Relaxed structures from a DFT study of interstitial O near the interface of amorphous ZrO2 on amorphous Al2O3

They can include metastable forms and reference structures, such as a clean host or a free molecule. Learned potentials proposed many of the starting structures, and made any amorphous part.

A periodic cell (Al104O317Zr80, charge +2), relaxed in HSE06:
501
Lattice="11 11 0 -11 11 0 0 0 23.5601" pbc="T T T"
O 0.696 4.529 0.101
O 0.713 15.529 0.132
Zr 0.016 6.56 0.179
Zr 0.013 17.562 0.214
Zr 1.08 9.493 0.375
Zr -6.38 13.236 0.445
Zr 4.609 13.253 0.434
Zr 1.085 20.498 0.386
O -1.402 3.091 0.528
O 3.866 5.368 0.514
O -3.992 7.194 0.516
O 6.993 7.196 0.542
O 2.282 11.151 0.51
O -1.392 14.081 0.504
O 3.837 16.378 0.503
O -8.721 11.184 0.562
Zr -2.889 12.813 0.78
Zr 8.064 12.771 0.807
O -1.087 8.213 0.997
Zr -3.054 8.858 0.984
Zr -6.587 9.997 1.043
Zr 4.422 10.024 1.02
Zr 7.948 8.866 1.053
O -1.085 19.192 1.071
O -6.688 7.736 1.446
O -2.513 10.925 1.376
O 8.484 10.922 1.391
O 1.351 7.63 1.52
O 4.316 7.715 1.475
O 1.373 18.646 1.473
O -3.598 4.947 1.608
O 0.856 12.938 1.645
O -3.563 15.945 1.601
O 0.886 2.037 1.693
O -4.767 9.742 1.752
O 6.217 9.777 1.761
Zr -5.654 5.729 1.932
Zr 5.399 5.705 1.963
O -6.646 12.025 2.007
O 4.268 12.033 1.978
O 4.967 14.629 2.038
Zr -0.176 3.79 2.077
O -0.857 5.788 2.073
O -5.996 14.626 2.061
O -0.805 16.752 2.118
Zr 0.009 14.793 2.166
O 0.55 9.951 2.276
O 0.592 20.961 2.324
O 6.88 12.596 2.545
O -7.821 9.828 2.644
O 3.156 9.798 2.602
O -4.015 12.641 2.608
Zr 2.008 11.581 2.741
Zr -8.972 11.601 2.776
O 1.631 4.642 2.866
Zr -0.473 8.102 2.97
Zr -0.34 19.129 3.019
Zr 2.977 7.854 3.146
O -2.506 8.928 3.077
O 8.428 8.962 3.111
O 1.611 15.317 3.092
Zr 2.955 18.872 3.245
Zr -3.587 10.768 3.289
Zr -2.751 5.33 3.425
O 3.92 6.084 3.419
O -4.346 6.678 3.384
Zr 7.366 10.768 3.401
Zr -2.633 16.326 3.386
O 3.912 17.088 3.38
O -4.317 17.639 3.399
O -1.55 3.536 3.532
Zr -5.816 13.336 3.637
Zr 5.133 13.335 3.615
O -1.476 14.518 3.567
O 1.002 5.308 3.933
O 1.134 6.734 3.897
O 1.226 18.096 4.008
O -7.728 12.616 4.109
O 3.248 12.558 4.106
O 8.992 11.682 4.233
O -3.939 14.934 4.24
O 6.948 14.921 4.238
O -1.606 6.936 4.345
O -1.58 17.977 4.346
O -2.05 11.539 4.369
O 6.067 9.587 4.483
O -4.77 9.67 4.544
O 0.951 11.692 4.47
O -10.038 11.777 4.478
Zr 2.682 15.924 4.628
O 4.419 14.871 4.732
O 0.136 8.875 4.807
O -6.439 14.897 4.772
Zr -3.508 7.94 4.898
Zr 7.487 7.945 4.877
O -0.072 20.008 4.918
Zr 2.995 5.109 5.029
O 3.449 8.36 5.002
Zr -2.613 13.444 5.034
Zr 8.308 13.467 5.039
O -7.438 8.427 5.053
O 6.442 12.454 5.125
O -4.585 12.579 5.227
Zr 10.383 10.83 5.537
Zr -0.538 10.723 5.558
O 1.915 3.482 5.673
O -3.466 5.981 5.726
O 8.525 9.566 5.71
O 1.815 14.36 5.658
O -2.187 9.236 5.837
O -3.414 17.013 5.754
Zr -8.671 12.417 5.981
Zr 2.312 12.366 5.972
Zr -4.957 15.647 6.033
Zr 5.843 15.74 6.02
Zr 0.011 18.146 5.981
Zr 4.749 9.407 6.132
Zr -0.212 7.196 6.156
Zr -6.197 9.455 6.178
O 1.679 16.896 6.175
O -0.995 1.94 6.273
O -0.794 5.195 6.299
O 1.589 6.048 6.312
O -6.869 11.411 6.293
O 4.123 11.379 6.282
O -0.937 12.905 6.261
O -0.721 16.204 6.29
O 4.131 5.841 6.538
O 4.208 16.914 6.485
O 6.474 8.313 6.639
O -3.268 3.457 6.708
O -4.474 8.341 6.662
O -3.186 14.491 6.689
O 1.277 10.818 6.779
O -9.719 10.88 6.77
Zr 0.732 4.146 7.23
O -6.081 14.258 7.228
O 4.895 14.251 7.216
Zr 0.786 15.125 7.235
O 1.148 19.094 7.406
O 1.016 8.144 7.525
Zr -5.257 12.402 7.455
Zr 5.716 12.388 7.472
Zr -2.494 5.207 7.576
Zr -3.152 9.701 7.604
Zr 7.795 9.691 7.585
O -1.07 10.509 7.624
O 9.924 10.476 7.593
O -3.204 11.805 7.587
O 7.761 11.796 7.633
Zr -2.393 16.307 7.559
Zr 2.912 17.886 7.713
O -1.561 18.293 7.695
O -1.583 7.213 7.754
O 1.589 2.338 7.892
Zr 2.749 6.953 7.882
O -7.207 8.738 7.943
O 3.729 8.744 7.943
O 5.799 10.332 7.913
O -5.161 10.36 7.94
O 1.604 13.301 7.915
O -4.547 5.269 7.992
O -4.484 16.256 7.996
Zr -1.435 12.632 8.24
Zr -1.453 1.6 8.254
O -0.984 3.725 8.42
O -0.942 14.748 8.412
Zr 0.751 20.868 8.441
Zr 0.728 9.926 8.534
O 1.497 5.39 8.619
O 1.585 16.449 8.553
O -6.999 11.998 8.893
O 3.999 11.984 8.889
Zr -5.85 15.219 9.034
Zr 5.125 15.209 9.056
O -4.808 13.397 9.238
O 6.17 13.392 9.239
O 0.024 0.747 9.513
O 4.138 6.019 9.466
O -2.628 9.24 9.473
O 8.384 9.268 9.482
Zr -6.671 10.046 9.547
Zr 4.322 10.033 9.545
O 0.023 11.769 9.533
O 4.129 17.051 9.454
O -2.408 5.544 9.605
O -2.352 16.588 9.586
O 3.251 3.62 9.78
O -8.793 10.422 9.786
O 2.209 10.432 9.844
Zr -8.738 12.765 9.778
Zr 2.282 12.796 9.799
O 3.24 14.644 9.775
Zr -1.502 18.454 9.915
Zr -1.521 7.402 9.951
O 0.087 19.72 10.034
O -2.04 2.167 10.12
O 2.306 7.371 10.138
O 0.055 8.72 10.083
O -2.02 13.196 10.114
O -5.215 8.514 10.179
O 5.788 8.507 10.155
O 2.322 18.408 10.272
Zr 2.189 5.275 10.516
Zr 2.16 16.344 10.499
Zr -1.384 4.042 10.644
Zr -1.362 15.069 10.633
O 0.851 3.711 10.666
O 5.83 10.943 10.693
O -5.155 10.959 10.695
O 0.856 14.738 10.653
O -0.37 6.056 11.117
Zr -6.504 7.285 11.099
Zr 4.534 7.256 11.082
Zr -5.39 12.893 11.115
Zr 5.642 12.88 11.133
O -5.379 15.043 11.078
O 5.625 15.029 11.08
O -0.325 17.081 11.1
Zr -3.706 9.622 11.197
Zr 7.303 9.62 11.192
O -7.326 9.127 11.445
O 3.657 9.061 11.432
O -7.301 12.586 11.447
Zr -0.788 0.845 11.464
Zr -0.787 11.877 11.479
O 3.727 12.611 11.457
O -2.542 7.859 11.603
Zr 1.561 8.934 11.578
O -2.528 18.867 11.594
Zr 1.577 19.949 11.567
O 1.299 1.43 11.754
O 1.318 12.458 11.754
O -2.745 11.333 11.919
O 8.242 11.331 11.924
O -2.72 15.469 12.145
O -2.735 4.455 12.159
O 3.25 5.969 12.194
O -4.813 6.559 12.202
O 6.204 6.559 12.195
O 3.266 16.928 12.201
O -0.811 2.721 12.263
Al -4.456 4.828 12.29
O 0 10.131 12.292
O -0.792 13.748 12.265
Al -4.439 15.824 12.282
O -0.025 21.109 12.292
Al 0.893 3.16 12.383
Al 0.914 14.189 12.377
Al -0.217 6.27 12.884
Al -8.255 12.214 12.919
Al 2.758 12.229 12.922
O -4.515 13.1 12.924
O 6.496 13.103 12.943
Al -0.201 17.29 12.873
O 1.142 7.457 12.996
O 1.158 18.47 13.008
Al -3.439 7.35 13.122
Al -3.418 18.354 13.115
O 0.704 4.781 13.218
O -4.029 9.105 13.154
O 6.977 9.102 13.154
O 0.713 15.799 13.22
O -8.875 10.472 13.417
O 2.138 10.479 13.414
O 2.229 2.892 13.549
Al -2.875 12.338 13.511
Al 8.133 12.334 13.518
O 2.236 13.903 13.559
O -1.883 6.319 13.695
O -1.871 17.327 13.689
Al 2.771 6.601 13.82
O -6.739 11.646 13.818
O 4.27 11.648 13.82
O 9.838 11.747 13.846
O -1.158 11.76 13.836
Al 2.765 17.592 13.812
O -4.363 15.626 14.043
O -4.373 4.621 14.052
Al -2.586 4.555 14.149
O -7.429 8.191 14.133
Al -10.667 10.676 14.066
Al 0.343 10.688 14.066
Al -2.573 15.564 14.146
O 3.558 8.199 14.154
Al -7.401 10.021 14.438
Al 3.601 10.028 14.445
Al -5.361 12.53 14.398
Al 5.647 12.527 14.411
O -2.342 13.827 14.443
O -2.34 2.822 14.455
O 4.4 5.869 14.647
O -3.959 11.46 14.706
O 7.046 11.455 14.714
O 4.394 16.863 14.656
Al 1.528 4.083 14.847
Al -4.141 9.686 14.832
Al 6.866 9.682 14.832
O -4.214 7.334 14.897
O 6.79 7.336 14.897
Al 1.528 15.092 14.851
O 0.857 1.2 15.083
Al -0.771 2.123 15.092
O 0.86 12.204 15.084
Al -0.771 13.131 15.083
Al -6.084 7.535 15.179
Al 4.92 7.542 15.182
O 1.958 5.832 15.253
Al -5.585 15.616 15.301
Al 5.403 15.609 15.307
O 1.956 16.838 15.26
O -5.81 9.498 15.431
O 5.195 9.499 15.434
O -0.18 9.648 15.394
O -0.182 20.648 15.407
O -0.168 3.838 15.496
O -0.171 14.845 15.493
O -5.762 13.809 15.567
O 5.233 13.803 15.576
O -2.77 9.181 15.826
O 8.233 9.179 15.831
O -2.573 5.212 15.97
O -7.919 10.815 15.96
O 3.087 10.823 15.964
O -2.572 16.217 15.969
Al -2.792 7.312 16.073
Al -2.79 18.312 16.077
O 2.387 3.191 16.174
Al -8.818 12.341 16.228
Al 2.184 12.349 16.229
O 2.382 14.197 16.18
O -1.022 7.087 16.383
O -1.021 18.088 16.389
Al -1.684 10.431 16.537
Al 9.32 10.426 16.545
O -1.368 12.23 16.486
O 9.634 12.225 16.498
Al -0.766 5.191 16.617
Al -0.765 16.196 16.62
Al 0.048 8.466 16.686
Al 0.047 19.464 16.697
O -6.685 7.349 16.837
O 4.321 7.349 16.839
Al 2.246 6.255 16.994
Al 2.246 17.259 16.999
O -5.16 15.891 17.055
O 5.835 15.884 17.059
Al -6.672 10.32 17.195
Al 4.336 10.321 17.198
Al -5.5 13.411 17.343
O 1.618 7.927 17.351
Al 5.497 13.413 17.352
O 1.616 18.928 17.358
Al -3.378 4.68 17.508
O -5.693 11.731 17.516
O 5.306 11.734 17.526
Al -3.373 15.687 17.514
O 0.697 5.523 17.558
O -3.76 13.868 17.55
O 7.24 13.863 17.554
O 0.696 16.524 17.565
O -3.651 7.14 17.654
Al -2.489 12.678 17.737
Al 8.506 12.669 17.743
O -3.643 18.144 17.663
O -0.657 9.71 17.811
O -2.987 11.002 17.79
O 8.014 10.993 17.797
O -0.658 20.707 17.826
O -8.558 12.546 17.939
O 2.438 12.55 17.941
Al 2.507 3.387 17.967
Al -5.393 7.618 17.978
Al 5.614 7.616 17.98
Al 2.497 14.393 17.973
O -1.44 4.38 18.115
O 3.159 5.179 18.077
O -1.449 15.391 18.117
O 3.157 16.182 18.084
O -5.49 9.338 18.181
O 5.518 9.336 18.189
O -8.048 10.08 18.41
O 2.959 10.079 18.41
Al 4.866 4.977 18.613
O -6.629 14.165 18.572
O 4.367 14.167 18.579
Al 4.864 15.98 18.618
Al -4.159 10.278 18.842
Al 2.11 8.667 18.888
Al 6.85 10.27 18.858
Al 2.102 19.67 18.895
O 1.134 3.559 19.143
O 1.122 14.564 19.146
Al 0.116 5.062 19.23
Al 0.108 16.074 19.242
O -1.878 2.047 19.322
O -3.409 5.126 19.256
O -5.713 6.582 19.337
O 5.291 6.577 19.336
O -1.875 13.055 19.317
O -3.412 16.132 19.266
Al -2.994 6.972 19.427
Al -0.341 10.382 19.42
Al -8.366 11.521 19.449
Al 2.638 11.522 19.448
Al -2.987 17.979 19.439
Al -0.345 21.382 19.436
O -3.362 8.873 19.628
O -1.267 6.85 19.66
O 7.647 8.874 19.654
O -1.262 17.857 19.675
Al -2.223 3.828 19.759
O 0.649 8.987 19.848
O -10.186 11.642 19.755
O 0.817 11.637 19.752
Al -2.225 14.833 19.77
O 0.649 19.992 19.867
O 3.003 7.929 20.201
O 3.005 18.93 20.196
O 1.088 6.22 20.253
O -4.344 11.423 20.266
O 6.665 11.427 20.271
O 1.084 17.231 20.254
Al 0.942 2.319 20.389
Al 0.941 13.318 20.383
O -5.71 15.426 20.434
O 5.295 15.433 20.433
O -8.303 13.018 20.476
O 2.698 13.019 20.471
Al -0.014 7.557 20.619
O -1.592 10.78 20.57
O 9.417 10.781 20.603
Al -7.079 14.231 20.594
Al 3.922 14.232 20.585
Al -0.015 18.565 20.648
O -0.783 4.221 20.734
Al -2.775 12.271 20.688
Al 8.232 12.269 20.704
O -0.795 15.233 20.75
O -7.306 10.66 20.771
O 3.7 10.659 20.772
Al 2.667 6.322 21.042
O -3.23 14.012 21.012
O 7.79 14.021 21.026
Al 2.664 17.325 21.039
Al -5.258 6.074 21.116
Al 5.758 6.064 21.107
O -3.75 7.002 21.129
O -3.741 18.001 21.144
Al -3.799 8.737 21.32
O 2.942 4.55 21.382
Al 7.214 8.735 21.353
Al -7.074 8.923 21.366
Al 3.936 8.923 21.364
Al -5.768 11.301 21.44
Al 5.239 11.308 21.436
O 2.946 15.553 21.372
O -5.994 13.233 21.617
O 5.011 13.236 21.602
O -5.379 9.389 21.668
O 5.628 9.39 21.672
Al -4.663 14.453 21.823
Al 6.339 14.457 21.816
O 4.372 6.942 21.888
O -6.643 6.958 21.901
O 0.413 2.413 22.112
O 0.416 13.416 22.099
O 0.073 8.05 22.332
Al -1.539 10.628 22.318
Al 9.458 10.625 22.355
O 0.063 19.076 22.361
Al -0.681 3.869 22.525
O -4.588 5.068 22.525
O -2.584 12.024 22.476
O 8.411 12.026 22.495
O -4.574 16.063 22.522
O -2.681 9.299 22.566
O 8.322 9.294 22.607
Al -0.676 14.871 22.554
O 2.025 6.413 22.787
O 2.003 17.413 22.767
O -1.615 5.494 22.957
O -1.605 16.515 22.971
Al 2.497 4.568 23.148
O -7.875 8.917 23.071
O 3.159 8.89 23.076
O 0 10.93 23.061
Al 2.484 15.564 23.137
O -0.009 21.953 23.112
O -5.945 11.35 23.23
O 5.077 11.37 23.224
O 2.745 13.792 23.45
Al 1.261 1.582 23.504
O 2.752 2.8 23.476
Al -3.286 5.67 23.536
Al 3.557 7.085 23.515
Al 1.254 12.555 23.469
O -4.46 13.709 23.508
O 6.539 13.717 23.499
Al -3.28 16.691 23.53
Al 3.505 18.104 23.524

A periodic cell (Al104O317Zr80, charge +1, net moment 1 μB), relaxed in HSE06:
501
Lattice="11 11 0 -11 11 0 0 0 23.5601" pbc="T T T"
O 0.659 4.511 0.006
O 0.701 15.503 0.142
Al 3.275 18.139 0.088
Zr 0 6.54 0.193
Zr 0.012 17.551 0.164
Zr 1.112 9.468 0.38
Zr -6.387 13.242 0.431
Zr 4.601 13.219 0.432
Zr 1.082 20.465 0.388
O -1.419 3.07 0.506
O 3.878 5.326 0.471
O -4.025 7.232 0.511
O 7.101 7.237 0.487
O 2.294 11.139 0.528
O -1.402 14.065 0.519
O -8.727 11.146 0.582
O 3.725 16.419 0.561
Zr -2.899 12.771 0.796
Zr 8.067 12.761 0.801
Zr 8.025 8.879 1.044
Zr 4.448 9.976 1.05
O -1.11 8.137 1.079
Zr -3.05 8.886 1.071
Zr -6.562 9.992 1.06
O -0.935 19.265 1.057
O 1.61 18.568 1.287
O -6.667 7.772 1.446
O -2.472 10.916 1.38
O 8.527 10.925 1.408
O 1.36 7.611 1.463
O 4.329 7.665 1.469
O -3.597 4.988 1.595
O -3.589 15.97 1.585
O 0.867 1.971 1.67
O 6.269 9.75 1.742
O 0.868 12.938 1.655
O -4.756 9.816 1.786
Zr -5.657 5.785 1.879
Zr -0.169 3.743 2.036
Zr 5.346 5.691 1.976
O 4.298 12.011 1.988
O -6.709 12.055 1.994
O 4.971 14.627 1.998
O -0.801 5.704 2.098
O -6.016 14.627 2.071
Zr 0.025 14.798 2.147
O -0.792 16.829 2.099
O 1.781 4.626 2.278
O 0.599 9.925 2.312
O 0.704 20.843 2.372
O -4.089 12.598 2.537
O 3.181 9.78 2.629
O 6.91 12.586 2.563
O -7.726 9.854 2.717
Zr -8.937 11.58 2.769
Zr 2.044 11.581 2.752
Zr -0.353 8.126 3.019
O 8.471 8.928 3.107
O -2.547 8.981 3.121
O 1.609 15.31 3.097
Zr -0.343 19.069 3.059
Zr 2.923 7.838 3.24
Zr -2.653 16.346 3.35
Zr 2.986 18.903 3.266
Zr -2.727 5.335 3.403
O 3.872 6.031 3.422
O -4.341 6.707 3.364
Zr -3.587 10.794 3.446
Zr 7.396 10.756 3.387
O 3.94 17.116 3.38
O -4.34 17.642 3.414
O -1.576 3.523 3.52
O 1.48 4.278 3.49
Zr -5.81 13.311 3.616
Zr 5.157 13.368 3.597
O -1.467 14.596 3.551
O 1.253 18.074 3.912
O 1.189 7.112 4.013
O -7.729 12.625 4.115
O 3.284 12.563 4.109
O -1.922 11.74 4.168
O 9.002 11.658 4.249
O 6.937 14.923 4.21
O -3.937 14.95 4.234
O -1.606 6.971 4.335
O -1.592 17.952 4.375
O -4.935 9.591 4.475
O 6.104 9.601 4.489
O -10.019 11.747 4.481
O 0.979 11.731 4.465
Zr 2.683 15.961 4.615
O 4.414 14.89 4.71
O -6.413 14.87 4.794
Zr 7.483 7.942 4.896
Zr -3.52 7.963 4.853
O -0.062 19.966 4.946
O -0.114 8.997 4.951
Zr -2.591 13.504 4.997
Zr 8.323 13.474 5.024
Zr 3.02 5.088 5.053
O 3.527 8.345 5.071
O -7.518 8.373 5.149
O -4.465 12.443 5.082
O 6.441 12.487 5.159
Zr -0.612 10.845 5.528
Zr 10.407 10.816 5.541
O -3.456 5.986 5.673
O 8.556 9.536 5.725
O -2.525 9.688 5.653
O 1.833 14.386 5.669
O 1.98 3.462 5.77
O -3.432 17.031 5.802
Zr -0.041 7.174 6.016
Zr -8.657 12.4 5.984
Zr 2.33 12.389 5.965
Zr 5.859 15.743 5.981
Zr -4.958 15.664 6.056
Zr -0.05 18.149 6.059
Zr -6.202 9.447 6.15
Zr 4.781 9.434 6.154
O 1.641 16.924 6.156
O -0.974 1.933 6.262
O -0.735 5.201 6.279
O 1.657 5.991 6.303
O -6.846 11.426 6.286
O 4.133 11.397 6.307
O -0.98 12.938 6.284
O -0.744 16.174 6.3
O 4.191 16.894 6.465
O 4.189 5.835 6.558
O -4.475 8.324 6.64
O -3.235 3.502 6.67
O 6.494 8.338 6.663
O -3.224 14.488 6.694
O -9.703 10.864 6.781
O 1.272 10.867 6.775
O -6.063 14.241 7.244
O 4.912 14.269 7.196
Zr 0.786 15.133 7.237
Zr 0.751 4.145 7.263
Zr 5.744 12.416 7.447
O 1.137 19.099 7.434
Zr -2.464 5.282 7.501
O 1.094 8.127 7.481
Zr -5.272 12.389 7.532
O -1.602 7.319 7.627
Zr -3.18 9.709 7.573
Zr 7.812 9.723 7.591
O -1.093 10.488 7.586
O 9.938 10.478 7.6
O 7.79 11.823 7.621
Zr -2.404 16.279 7.581
O -3.236 11.822 7.687
Zr 2.917 17.903 7.663
O -1.521 18.266 7.699
O 1.549 2.308 7.932
Zr 2.806 6.958 7.883
O -5.176 10.333 7.932
O 5.823 10.368 7.934
O 1.594 13.316 7.926
O -4.53 5.299 7.952
O -7.215 8.736 7.968
O 3.775 8.75 7.967
O -4.482 16.244 8.038
Zr -1.418 1.616 8.246
Zr -1.456 12.627 8.268
O -0.975 3.739 8.41
O -0.951 14.748 8.433
Zr 0.72 9.921 8.469
O 1.596 16.465 8.54
Zr 0.761 20.87 8.459
O 1.51 5.425 8.625
O -6.996 11.992 8.892
O 4.022 12.018 8.916
Zr 5.149 15.245 9.021
Zr -5.857 15.212 9.058
O 6.193 13.426 9.217
O -4.821 13.398 9.282
O 4.13 17.072 9.447
O 0.023 0.735 9.531
O -2.369 5.591 9.536
O 4.146 6.024 9.479
O -2.614 9.261 9.476
O 8.384 9.258 9.48
O -0.014 11.74 9.528
Zr -6.674 10.034 9.555
Zr 4.326 10.061 9.551
O -2.354 16.597 9.601
O 3.238 3.625 9.784
O -8.789 10.43 9.807
O 2.202 10.444 9.803
Zr -8.749 12.764 9.792
Zr 2.289 12.806 9.792
O 3.264 14.65 9.754
Zr -1.522 7.445 9.896
Zr -1.496 18.454 9.938
O 0.076 8.713 10.047
O 0.091 19.717 10.048
O -2.024 2.181 10.108
O -2.027 13.207 10.134
O 2.334 7.387 10.152
O -5.214 8.513 10.184
O 5.786 8.526 10.172
O 2.321 18.408 10.323
Zr 2.18 5.29 10.524
Zr 2.19 16.341 10.482
Zr -1.382 4.069 10.614
Zr -1.357 15.077 10.644
O 0.847 3.715 10.655
O -5.155 10.961 10.691
O 5.837 10.964 10.707
O 0.875 14.748 10.655
O -0.361 6.067 11.09
Zr -6.508 7.29 11.108
Zr 4.519 7.281 11.087
Zr 5.623 12.909 11.098
O -5.395 15.037 11.104
O 5.627 15.059 11.056
O -0.337 17.083 11.118
Zr -3.695 9.623 11.184
Zr 7.302 9.628 11.194
Zr -5.389 12.886 11.159
O 3.65 9.096 11.433
Zr -0.795 0.862 11.464
O -7.318 9.134 11.458
Zr -0.795 11.881 11.478
O -7.304 12.585 11.458
O 3.717 12.628 11.467
O -2.531 7.857 11.58
Zr 1.554 8.952 11.551
O -2.523 18.878 11.608
Zr 1.578 19.952 11.586
O 1.311 12.459 11.743
O 1.293 1.442 11.762
O -2.756 11.344 11.924
O 8.243 11.339 11.919
O -2.738 4.476 12.126
O -2.727 15.47 12.147
O 3.254 5.975 12.198
O -4.81 6.575 12.204
O 6.201 6.572 12.191
O 3.276 16.909 12.208
O -0.819 2.744 12.255
Al -4.456 4.844 12.274
O -0.014 10.128 12.284
O -0.787 13.757 12.266
Al -4.444 15.839 12.282
O -0.033 21.116 12.292
Al 0.885 3.175 12.377
Al 0.917 14.194 12.376
Al -0.215 6.284 12.855
Al -8.263 12.222 12.928
Al 2.747 12.228 12.922
O 6.479 13.109 12.918
Al -0.197 17.289 12.887
O 1.145 7.47 12.98
O -4.522 13.096 12.96
O 1.159 18.469 13.029
Al -3.422 7.357 13.109
Al -3.423 18.36 13.12
O 0.71 4.798 13.204
O -4.001 9.109 13.153
O 6.969 9.109 13.155
O 0.71 15.795 13.233
O -8.879 10.47 13.404
O 2.123 10.486 13.412
O 2.221 2.903 13.547
Al -2.883 12.332 13.522
Al 8.121 12.348 13.503
O 2.224 13.892 13.566
O -1.876 6.322 13.68
O -1.873 17.326 13.694
Al 2.763 6.61 13.818
O -6.753 11.653 13.839
O 4.253 11.651 13.831
O -1.16 11.759 13.835
O 9.829 11.76 13.84
Al 2.77 17.582 13.815
O -4.367 4.635 14.035
O -4.36 15.646 14.041
Al -2.581 4.568 14.131
O -7.43 8.187 14.132
Al -10.676 10.681 14.057
Al 0.334 10.683 14.066
Al -2.575 15.562 14.14
O 3.554 8.205 14.152
O -2.347 2.835 14.441
Al -7.413 10.014 14.432
Al 3.588 10.03 14.443
Al -5.368 12.519 14.435
Al 5.634 12.539 14.394
O -2.346 13.825 14.445
O 4.394 5.884 14.65
O -3.958 11.449 14.719
O 7.038 11.47 14.7
O 4.399 16.875 14.665
Al 1.526 4.084 14.844
Al -4.136 9.674 14.834
Al 6.861 9.698 14.828
O -4.21 7.347 14.899
O 6.788 7.334 14.897
Al 1.524 15.079 14.857
O 0.853 1.2 15.074
Al -0.779 2.128 15.083
O 0.846 12.193 15.102
Al -0.779 13.122 15.091
Al -6.081 7.544 15.188
Al 4.919 7.554 15.183
O 1.951 5.833 15.252
Al -5.583 15.636 15.294
Al 5.416 15.623 15.3
O 1.964 16.821 15.261
O -5.813 9.499 15.425
O 5.193 9.505 15.432
O -0.187 9.641 15.396
O -0.189 20.648 15.396
O -0.175 3.844 15.482
O -5.77 13.844 15.546
O -0.176 14.831 15.495
O 5.23 13.826 15.551
O -2.771 9.177 15.842
O 8.229 9.182 15.82
O -2.58 5.221 15.961
O -7.956 10.775 15.953
O 3.062 10.794 15.968
O -2.574 16.21 15.97
Al -2.8 7.313 16.091
Al -2.792 18.313 16.075
O 2.375 3.181 16.172
Al -8.82 12.322 16.225
Al 2.18 12.33 16.238
O 2.38 14.181 16.184
O -1.026 7.086 16.388
O -1.022 18.083 16.382
Al -1.687 10.42 16.549
Al 9.32 10.425 16.533
O -1.399 12.217 16.487
O 9.623 12.227 16.488
Al -0.775 5.191 16.611
Al -0.774 16.182 16.615
Al 0.047 8.462 16.689
Al 0.049 19.461 16.683
O 4.336 7.368 16.843
O -6.666 7.374 16.851
Al 2.227 6.244 16.996
Al 2.231 17.239 17
O -5.158 15.887 17.056
O 5.837 15.887 17.057
Al -6.659 10.308 17.166
Al 4.339 10.312 17.19
Al -5.516 13.434 17.315
Al 5.486 13.424 17.325
O 1.616 18.915 17.343
O 1.614 7.917 17.355
O -5.736 11.761 17.376
Al -3.375 4.669 17.499
O 5.277 11.75 17.456
O -3.77 13.853 17.547
O 7.231 13.858 17.529
Al -3.371 15.663 17.511
O 0.685 5.511 17.56
O 0.69 16.499 17.551
O -3.65 7.148 17.677
Al -2.514 12.652 17.748
Al 8.49 12.662 17.733
O -3.638 18.153 17.664
O -0.651 9.706 17.819
O -2.986 10.97 17.826
O 8.012 10.983 17.792
O -0.659 20.703 17.81
O -8.563 12.532 17.935
O 2.445 12.536 17.948
Al 2.501 3.373 17.964
Al -5.388 7.634 18.005
Al 5.623 7.627 17.985
Al 2.506 14.38 17.975
O -1.455 4.373 18.099
O 3.156 5.176 18.067
O -1.448 15.362 18.11
O 3.166 16.177 18.077
O -5.458 9.363 18.188
O 5.539 9.351 18.197
O -8.024 10.066 18.397
O 2.967 10.063 18.413
Al 4.862 4.98 18.61
O -6.637 14.162 18.565
O 4.376 14.166 18.582
Al 4.876 15.983 18.626
Al 2.11 8.655 18.894
Al -4.106 10.215 18.911
Al 6.89 10.241 18.883
Al 2.123 19.656 18.877
O 1.128 3.544 19.14
O 1.13 14.546 19.144
Al 0.11 5.05 19.234
O -3.423 5.107 19.247
Al 0.109 16.053 19.231
O -1.91 2.054 19.314
O 5.296 6.578 19.333
O -1.884 13.034 19.32
O -3.404 16.117 19.257
O -5.71 6.585 19.36
Al -0.338 10.37 19.436
Al -8.349 11.498 19.443
Al -2.975 17.957 19.433
Al -0.334 21.369 19.419
Al -3.017 6.935 19.467
Al 2.646 11.504 19.453
O -1.248 17.816 19.647
O -1.286 6.836 19.687
O -3.367 8.814 19.71
O 7.685 8.855 19.669
O -10.171 11.62 19.743
Al -2.235 3.825 19.755
O 0.824 11.623 19.76
Al -2.219 14.815 19.769
O 0.657 19.976 19.834
O 0.647 8.97 19.856
O 1.083 6.217 20.244
O 3.007 7.917 20.2
O 1.11 17.219 20.191
O 3.016 18.918 20.179
O -4.342 11.403 20.276
O 6.672 11.421 20.267
Al 0.957 2.294 20.38
Al 0.952 13.306 20.39
O -5.703 15.421 20.419
O 5.306 15.427 20.446
O -8.289 13 20.462
O 2.708 13.001 20.472
Al -0.025 7.545 20.636
O -1.59 10.758 20.588
O 9.427 10.794 20.575
Al -7.067 14.217 20.575
Al 3.937 14.213 20.582
Al 0.003 18.539 20.605
O -0.798 4.229 20.715
Al -2.772 12.254 20.703
Al 8.229 12.275 20.707
O -0.784 15.208 20.747
O -7.299 10.632 20.77
O 3.71 10.637 20.776
Al 2.664 6.312 21.036
O -3.22 14.003 21.018
Al 2.673 17.308 21.023
Al 5.758 6.055 21.102
O 7.8 14.034 21.056
O -3.728 17.976 21.134
Al -5.324 6.07 21.179
O -3.771 6.937 21.19
O 2.943 4.537 21.349
Al -3.805 8.674 21.413
Al 7.24 8.706 21.37
Al -7.08 8.88 21.395
Al 3.953 8.897 21.369
Al -5.771 11.276 21.449
Al 5.248 11.283 21.442
O 2.96 15.528 21.363
O -5.986 13.223 21.601
O 5.023 13.214 21.6
O -5.382 9.363 21.702
O 5.651 9.369 21.657
Al -4.657 14.44 21.828
Al 6.335 14.452 21.838
O 4.377 6.938 21.887
O -6.711 6.952 21.945
O 0.389 2.384 22.083
O 0.416 13.393 22.105
Al -1.541 10.604 22.346
Al 9.488 10.629 22.321
O 0.035 19.051 22.31
O 0.06 8.043 22.351
Al -0.709 3.86 22.496
O -2.587 12.003 22.481
O 8.416 12.007 22.488
O -4.576 16.059 22.512
O -4.671 5.051 22.596
O -2.668 9.272 22.613
O 8.366 9.295 22.593
Al -0.687 14.837 22.56
O 1.927 17.352 22.682
O 2.027 6.393 22.772
O -1.65 5.491 22.952
O -1.603 16.487 22.957
Al 2.478 4.541 23.109
O -7.923 8.926 23.061
O 3.17 8.877 23.083
O 0.011 10.907 23.077
Al 2.472 15.55 23.126
O 0.011 21.949 23.094
O 5.072 11.328 23.229
O -5.954 11.355 23.233
O 2.732 2.772 23.443
O 2.745 13.776 23.443
Al 1.241 1.534 23.483
Al -3.316 5.715 23.514
Al 3.547 7.059 23.52
Al 1.25 12.532 23.481
O -4.464 13.705 23.504
O 6.535 13.681 23.501
Al -3.278 16.685 23.51
